First-principles data

Formula, Space group, System, Functional, Result
AuCu3Sn4, C2/m, -0.8% biaxial strain in the (100) plane, PET-MAD-S 1.6 (machine-learned potential), strain energy per atom 1.250 meV atom⁻¹; half-trace of the in-plane stress tensor (compression negative) -1.251 GPa
ScRh4In3, Pmmm, +1.5% uniaxial strain along [010], CHGNet 0.3.0 (machine-learned potential), strain energy per atom 0.620 meV atom⁻¹; applied uniaxial stress (σ > 0 for tension) 0.761 GPa
cubic YGa3, "Pm-3m, no. 221", "biaxial ε_∥ = -1%, (001) plane", PET-MAD-S 1.6 (machine-learned potential), strain energy per atom 1.694 meV atom⁻¹; half-trace of the in-plane stress tensor (compression negative) -1.439 GPa
triclinic Cd2Hg4Se3S3, "P1, no. 1", "+2% (010) biaxial strain, out-of-plane dimension fixed", Stillinger-Weber (force field), strain energy per atom 8.718 meV atom⁻¹; half-trace of the in-plane stress tensor (compression negative) 2.549 GPa